| Compound | System | Method | Remark | Result |
|---|---|---|---|---|
| neutral Ar atom interacting with a neutral Sc atom in vacuum | lowest electronic state found, interaction energy divided by the bare nuclear Coulomb repulsion | scalar-relativistic r2SCAN | not checked against measurements | screening function (3 Å apart) 8.33e-05; screening function (3.25 Å apart) 5.38e-05; screening function (3.5 Å apart) 3.26e-05 |
| wurtzite AlN with Sc on 25% of the cation sites | (0001) film at +3% biaxial strain, one quasi-random Al36Sc12N48 cell, uniform polarization reversal through the layered hexagonal structure | r2SCAN+rVV10 | not checked against measurements | switching barrier 101.2 meV per formula unit; energy of the reversed state relative to the start, with the dopants left in place 3.2 meV per formula unit |